Computed values

| Formula | Space group | System | Theory | Near-Fermi-level density of states (DOS, window half-width ≈ 0.4 eV) [states/eV per atom] |
|---|---|---|---|---|
| Ca₅AuSi₂ | Fmmm, No. 69 | Ga_{Si}, substitution level 1/8 | r2SCAN | 0.571 |